## Ti2AlC (P63/mmc), antimony interstitial migration
r2SCAN results
magnetic moment of Sb (in the lowest state): 0 μB
relaxation volume (in the lowest state): 14.1 Å³
shortest Sb-Ti distance (in the lowest state): 2.88 Å
shortest Sb-Al distance (in the lowest state): 3.14 Å